DFT results

BaZrO3 (100) [Pm-3m]/AlSb (110) [F-43m] stack / r2SCAN+rVV10 / work of separation: 0.825 J/m² / shortest distance across: 1.83 Å / interface dipole: -1.98 eV
Mg3NF3 (100) [Pm-3m]/Ga2O3 (100) [C2/m] junction / r2SCAN+rVV10 with HSE06 band edges / valence offset (film less substrate): 1.53 eV / conduction offset (film less substrate): 2.85 eV
BiOI (001) [P4/nmm]/La2O3 (0001) [P-3m1] junction / r2SCAN+rVV10 with HSE06 band edges / valence offset (film less substrate): -0.587 eV / conduction offset (film less substrate): -3.85 eV
P63/mmc MoTe2(0001) on P-3m1 CaO2H2(0001) / r2SCAN+rVV10 with HSE06 band edges / valence offset (film less substrate): 1.22 eV / conduction offset (film less substrate): -3.72 eV
Xe (111) [Fm-3m]/BaSiN2 (010) [Cmce] junction / r2SCAN+rVV10 with HSE06 band edges / valence offset (film less substrate): -5.58 eV / conduction offset (film less substrate): -2.75 eV
SiO2 (001) [P43212]/Cu3NbS4 (100) [P-43m] junction / r2SCAN+rVV10 with HSE06 band edges / valence offset (film less substrate): -2.85 eV / conduction offset (film less substrate): 2.16 eV
NaCl (100) [Fm-3m]/Ca2ZnN2 (001) [I4/mmm] stack / r2SCAN+rVV10 / work of separation: 0.326 J/m² / shortest distance across: 2.54 Å / interface dipole: 0.267 eV
GaN (100) [F-43m]/NaF (100) [Fm-3m] stack / r2SCAN+rVV10 / work of separation: 0.926 J/m² / shortest distance across: 2.27 Å / interface dipole: 2.56 eV
orthorhombic Ti2NbB4 (Imm2) / DFT-r2SCAN / smallest cell that fits ZnO(0001) within 2%: 27 Å² / strain at the best simple match to ZnO(0001): 1.2 %
Nb3Te (111) [Pm-3n]/MgPSe3 (0001) [R-3] Schottky contact / r2SCAN+rVV10 with HSE06 band edges (remark: this method failed a lab check: a barrier's change between two metals on one substrate) / electron barrier: 1.22 eV / hole barrier: 1.79 eV
CuTe (001) [Pmmn]/CaGeN2 (001) [I-42d] stack / r2SCAN+rVV10 (remark: this method failed a lab check: work of separation) / work of separation: 0.524 J/m²
Hf3Ru gate on SiO2 / DFT-r2SCAN (remark: a learned potential made the glass) / effective work function: 3.81 eV / work function of the parted electrode: 3.41 eV / unrelaxed work of separation: 2.83 J/m²
Co (10-10) [P63/mmc]/ZrO2 (001) [P42/nmc] stack, lattice match 2 / r2SCAN+rVV10 / shortest distance across: 1.88 Å / interface dipole: 0.180 eV
SnO on WSSe / HSE06 with r2SCAN's spin-orbit shift / theoretical lower sheet's gap: 1.90 eV / theoretical upper sheet's gap: 3.96 eV
Ba3SiO5 (001) [I4/mcm]/La2SiO5 (100) [P21/c] junction / r2SCAN+rVV10 with HSE06 band edges / valence offset (film less substrate): 1.95 eV / conduction offset (film less substrate): 0.642 eV
interface between Mo (110) and N-ended TaN (11−21) (ε-TaN type) / r2SCAN+rVV10 / work of separation: 3.82 J/m² / work of adhesion (at most twice the metal's surface energy): 3.82 J/m² / contact angle: 82.3 degrees / spacing: 1.07 Å
MnTiO3 (0001) [R-3]/PbSe (111) [Fm-3m] junction / r2SCAN+rVV10 with HSE06 band edges / valence offset (film less substrate): -1.57 eV / conduction offset (film less substrate): 1.47 eV
TiSi2/AlAs (001) Schottky junction / DFT-r2SCAN / interface energy: 1.51 J/m²
Li2Se (110) [Fm-3m]/Sc4C3 (110) [I-43d] junction / r2SCAN+rVV10 with HSE06 band edges / valence offset (film less substrate): -3.09 eV / conduction offset (film less substrate): -0.384 eV
Ti3Al on amorphous SiO2 / DFT-r2SCAN (remark: a learned potential made the glass) / effective work function: 3.96 eV / work function of the parted electrode: 3.67 eV / unrelaxed work of separation: 2.44 J/m²
Fm-3m PbS(100) on R-3m KSmS2(10-14) / r2SCAN+rVV10 with HSE06 band edges (remark: 4f levels left out) / valence offset (film less substrate): 1.47 eV / conduction offset (film less substrate): -1.18 eV
Mo-doped Cu at 600 K / DFT-r2SCAN / free energy of segregation to grain boundaries: -0.444 eV / segregation energy at the deepest site: -0.563 eV / volume added per dissolved atom: 5.63 Å³
Ta2C (0001) [P-3m1]/MoTe2 (0001) [P63/mmc] stack / r2SCAN+rVV10 (remark: this method failed a lab check: work of separation) / work of separation: 1.71 J/m²
P21/m NbSe3(001) on Pn-3m Ag2O(100) / r2SCAN+rVV10 with HSE06 band edges (remark: this method failed a lab check: a barrier's change between two metals on one substrate) / electron barrier: 0.219 eV / hole barrier: 0.812 eV
interface between Au (001) and orthorhombic perovskite-type CaTiO3 (001) / r2SCAN+rVV10 / spacing: 2.22 Å
ZrSi2 (010) [Cmcm]/Ba2ZnO3 (001) [C2/c] stack / r2SCAN+rVV10 / shortest distance across: 1.99 Å / interface dipole: 1.60 eV
Er (10-10) [P63/mmc]/Ba2ZrS4 (001) [I4/mmm] Schottky contact, lattice match 2 / r2SCAN+rVV10 with HSE06 band edges (remark: this method failed a lab check: a barrier's change between two metals on one substrate; 4f levels left out) / electron barrier: -1.34 eV / hole barrier: 2.70 eV
TaAs (103) [I41md]/Ta2B (211) [I4/mcm] stack, lattice match 2 / r2SCAN+rVV10 / work of separation: 3.59 J/m² / shortest distance across: 2.25 Å / contact potential: 0.273 eV
ZnSe (110) [F-43m]/ThO2 (110) [Fm-3m] stack / r2SCAN+rVV10 / work of separation: 1.17 J/m² / shortest distance across: 1.98 Å / interface dipole: 2.77 eV
P4/n SrBr2(001) on Fd-3m Si(100) / r2SCAN+rVV10 / shortest distance across: 2.48 Å / interface dipole: -0.876 eV
P4/nmm HfSiS(001) on I-42d ZnSnSb2(110) / r2SCAN+rVV10 with HSE06 band edges (remark: this method failed a lab check: a barrier's change between two metals on one substrate) / electron barrier: 0.337 eV / hole barrier: 0.0252 eV
TiGe2/ZnTe (110) Schottky junction / DFT-r2SCAN / interface energy: 1.05 J/m²